DFT results

* bare C54-TiSi<sub>2</sub>(001) slab, reaction Hf(NMe2)4 → C8H23HfN4* + H* (by C-H scission; Hf(NMe2)4 = tetrakis(dimethylamido)hafnium) at a full inhibitor layer of aniline (bound by aniline → C6H6N* + H*; 4.5 per nm²), less one molecule per cell,, 1.57 nm² supercell, gas pressure 10 Pa: transition-state theory on optB88-vdW//r2SCAN+rVV10 (remark: not checked against measurements; assumes that the H is carried off; other bonds change too; the inhibitors move aside, over an unknown barrier; the slab has a lower form; with estimated vibrations) log10 of the net rate per site in s⁻¹, ignoring competing reactions (150 °C) -17.5, log10 of the net rate per site in s⁻¹, ignoring competing reactions (250 °C) -15.5, log10 of the net rate per site in s⁻¹, ignoring competing reactions (350 °C) -14.2
* methylated amorphous SiO2 (a model of SiOCH), with 2.8 Si-CH3 and 1.4 OH per nm², reaction C2H3O2* + NH3 → AcOH + NH2* at a full inhibitor layer of acetic acid (bound by AcOH + OH* → C2H3O2* + H2O; 0.7 per nm²), 1.45 nm² cell: r2SCAN+rVV10 (remark: this method missed its lab check on layers' densities and losses; a higher saddle may lie on the way; one patch of a glass that a learned potential made; the slab may have a lower form) activation barrier (from the adsorbed state) 0.66 eV, transition-state energy (relative to the separated reactants) 0.29 eV
* wurtzite-structure (B4) CoO(0001) with 5.7 bridging OH per nm², standing in for the native oxide of cobalt, reaction Mo(C6H6)2 → C12H11Mo* + H* (by C-H scission), 1.40 nm² of surface per supercell: r2SCAN+rVV10 (remark: not checked against measurements; a structure isn't fully relaxed) reaction energy (from the separated reactants to the adsorbed products) 0.73 eV
* OH-terminated amorphous HfO<sub>2</sub> (6.7 OH nm⁻²), reaction O-H* + Hf(NMe2)4 → O-Hf(NMe2)3* + HNMe2 (Hf(NMe2)4 = tetrakis(dimethylamido)hafnium) at a full inhibitor layer of HCOOH (bound by HCOOH + OH* → CHO2* + H2O; 6.7 per nm²), less one molecule per cell,, 1.19 nm² of surface per supercell: rev-vdW-DF2//r2SCAN+rVV10 (remark: not checked against measurements; one patch of a glass that a learned potential made; other bonds change too; the inhibitors move aside, over an unknown barrier) reaction energy (from the separated reactants to the adsorbed products) -1.05 eV, reaction energy (from the separated reactants to the separated products) -0.69 eV
* clean TiN(100) surface, reaction MoCl5 → MoCl4* + Cl* at a full inhibitor layer of iodoethane (bound by EtI → C2H5* + I*; 1.7 per nm²), less one molecule per cell,, 1.78 nm² of surface per supercell: r2SCAN+rVV10 (remark: an unconfirmed saddle; its electronic state is in doubt; the inhibitors move aside, over an unknown barrier) reacting Mo-Cl distance at the transition state 3.35 Å, reacting Cl-Ti distance at the transition state 2.47 Å
* bare Cu(111), reaction [C2H3O2]* + HfCp(OMe)3 → OMe* + [C2H3O2]Hf(C5H5)(OMe)2* (HfCp(OMe)3 = (cyclopentadienyl)trimethoxohafnium) at a full inhibitor layer of acetic acid (bound by AcOH → C2H3O2* + ½ H2; 6.7 per nm²), less one molecule per cell,, 1.48 nm² cell, gas at 10 Pa: transition-state theory on optB88-vdW//r2SCAN+rVV10 (remark: not checked against measurements; with estimated vibrations) log10 of the rate constant of the reaction from the adsorbed state in s⁻¹ (250 °C) -1.4
* bare W(110) surface, reaction [C6H5O3P]H* + MoCl5 → [C6H5O3P]MoCl4* + HCl at a full inhibitor layer of phenylphosphonic acid (bound by PhPO3H2 → PC6H6O3* + ½ H2; 2.0 per nm²), 1.48 nm² of surface per supercell: optB88-vdW//r2SCAN+rVV10 (remark: not checked against measurements; the adsorbed precursor is ionized, so this holds only at about one per cell) activation barrier (from the adsorbed state) 0.65 eV
* bare Ru(0001), reaction Ni(dmap)2 → C10H23N2NiO2* + H* (by C-H scission; Ni(dmap)2 = bis(1-dimethylamino-2-propoxo)nickel), 1.57 nm² cell: rev-vdW-DF2//r2SCAN+rVV10 (remark: not checked against measurements; its electronic state is in doubt) reaction energy (from the separated reactants to the adsorbed products, with the surface annealed) -3.60 eV
* a-Al<sub>2</sub>O<sub>3</sub> (F coverage: 7.2 nm⁻²), reaction Hf(NMe2)4 → Hf(NMe2)3* + NMe2* (Hf(NMe2)4 = tetrakis(dimethylamido)hafnium) at a full inhibitor layer of aniline (bound by aniline → aniline*; 0.9 per nm²), 1.11 nm² of surface per supercell: r2SCAN+rVV10 (remark: not checked against measurements; in the adsorbed product the ligand only bridges to the surface; one patch of a glass that a learned potential made; the slab has a lower form) reaction energy (from the separated reactants to the adsorbed products) -1.94 eV
* Si<sub>0.5</sub>Ge<sub>0.5</sub>(100) with OH on the Si end and H on the Ge end of each dimer, placed on alternate sides of the row, reaction MoF6 → MoF6* (in which the surface's Si-Ge bond parts), 1.22 nm² supercell, gas pressure 10 Pa: transition-state theory on r2SCAN+rVV10 (remark: this method missed its lab check on sticking probabilities; a spin crossing wasn't calculated; an electron probably moves on adsorption; its electronic state is in doubt; one random arrangement of the alloy; the path was followed in a higher electronic state; with estimated vibrations) Arrhenius activation energy of the reaction from the adsorbed state (250 °C) 0.61 eV, log10 of the prefactor of the reaction from the adsorbed state in s⁻¹ (250 °C) 12.3, log10 of the rate constant of the reaction from the adsorbed state in s⁻¹ (250 °C) 6.4
* NH<sub>2</sub>/NH-terminated amorphous Si<sub>3</sub>N<sub>4</sub> (4.3 NH<sub>2</sub>/nm², 4.3 NH/nm²), reaction [C7H5O2]* + MoO2Cl2 → Cl* + [C7H5O2]MoO2Cl at a full inhibitor layer of benzoic acid (bound by PhCOOH + NH2* → C7H5O2* + NH3; 4.3 per nm²), less one molecule per cell,, 1.16 nm² supercell, gas pressure 10 Pa: transition-state theory on rev-vdW-DF2//r2SCAN+rVV10 (remark: not checked against measurements; an unconfirmed saddle; its edge-sharing tetrahedra may be unusually reactive; one patch of a glass that a learned potential made; the slab has a lower form; with estimated vibrations) log10 of the net rate per site in s⁻¹, ignoring competing reactions (250 °C) -14.8, log10 of the net rate per site in s⁻¹, ignoring competing reactions (400 °C) -11.6, log10 of the net rate per site in s⁻¹, ignoring competing reactions (550 °C) -9.6
* dimerized Si(100)-(2×1) surface saturated with one H atom per dimer atom, reaction Ru(acac)2(CO)2 → RuC12H14O6* (in which the surface's Si-Si bond parts; Ru(acac)2(CO)2 = bis(acetylacetonato)dicarbonylruthenium), 2.36 nm² of surface per supercell: r2SCAN+rVV10 length of the new C-Si bond in the product 1.93 Å, length of the new O-Si bond in the product 1.67 Å
* hydroxylated h-La<sub>2</sub>O<sub>3</sub>(0001) with 10.0 OH nm⁻², bis(ethylcyclopentadienyl)ruthenium adsorbed on a full inhibitor layer of butanethiol (bound by BuSH + OH* → C4H9S* + H2O; 5.8 per nm²), 1.20 nm² of surface per supercell: HSE06-D3(BJ)//r2SCAN+rVV10 (remark: not checked against measurements; crowded by its periodic images; the slab has a lower form; the surface has many forms, and lower ones may exist) molecular adsorption energy (negative if bound) -0.56 eV
* amorphous MoO3 with 4.1 OH per nm² (a model of molybdenum's native oxide), reaction Mo(C6H6)2 → C12H11Mo* + H* (by C-H scission, and then H2O leaves to the gas, taking the surface's OH with it), 1.46 nm² cell: r2SCAN+rVV10 (remark: a structure isn't fully relaxed; its electronic state is in doubt; one patch of a glass that a learned potential made; other bonds change too) lower bound on the transition state's imaginary frequency 860 cm-1, zero-point correction to the transition-state energy (relative to the separated reactants) -0.08 eV
* OH-terminated amorphous InGaZnO<sub>4</sub> (6.9 OH nm⁻²), reaction MoOCl4 → MoOCl3* + Cl*, 1.16 nm² supercell, gas pressure 10 Pa: transition-state theory on rev-vdW-DF2//r2SCAN+rVV10 (remark: this method missed its lab check on sticking probabilities; a higher saddle may lie on the way; includes a rearrangement of the surface; one patch of a glass that a learned potential made; other bonds change too; the adsorbed molecule has a nearly broken bond; the product can fall back, so it assumes a further step that takes 1 s; the product may have a lower form; the slab has a lower form) log10 of the net rate per site in s⁻¹, ignoring competing reactions (150 °C) -2.0, log10 of the net rate per site in s⁻¹, ignoring competing reactions (250 °C) -1.6, log10 of the net rate per site in s⁻¹, ignoring competing reactions (350 °C) -1.4, log10 of the net rate per site in s⁻¹, ignoring competing reactions (450 °C) -1.3
* bare Mo(110) surface, reaction MoCl5 → MoCl4* + Cl* at a full inhibitor layer of benzoic acid (bound by PhCOOH → C7H5O2* + ½ H2; 2.0 per nm²), 1.54 nm² of surface per supercell: rev-vdW-DF2//r2SCAN+rVV10 (remark: not checked against measurements) reaction energy (from the separated reactants to the adsorbed products) -1.43 eV
* clean TiC(100) surface, reaction [C4H9S]* + Hf(NMe2)4 → NMe2* + [C4H9S]Hf(NMe2)3 (Hf(NMe2)4 = tetrakis(dimethylamido)hafnium) at a full inhibitor layer of butanethiol (bound by BuSH → C4H9S* + H*; 2.5 per nm²), less one molecule per cell,, 1.21 nm² supercell, gas pressure 10 Pa: transition-state theory on optB88-vdW//r2SCAN+rVV10 (remark: not checked against measurements; crowded by its periodic images; from a constrained structure, not a true saddle; with estimated vibrations) Arrhenius activation energy of the reaction from the adsorbed state (250 °C) 1.46 eV, log10 of the rate constant of the reaction from the adsorbed state in s⁻¹ (250 °C) -1.0
* amorphous TiO<sub>2</sub> with 4.1 OH/nm² after O-H* + Ru(cymene)(chd) → O-Ru(cymene)(chd·H)*, reaction Ru(cymene)(chd·H)* + H2 → RuH(cymene)* + chd·H2, 1.46 nm² supercell, gas pressure 10 Pa: transition-state theory on r2SCAN+rVV10 (remark: not checked against measurements; a lower path may exist; an approximate top, which may be no true saddle; one patch of a glass that a learned potential made) log10 of the net rate per site in s⁻¹, ignoring competing reactions (150 °C) -9.7, log10 of the net rate per site in s⁻¹, ignoring competing reactions (250 °C) -7.4, log10 of the net rate per site in s⁻¹, ignoring competing reactions (350 °C) -5.8, log10 of the net rate per site in s⁻¹, ignoring competing reactions (450 °C) -4.6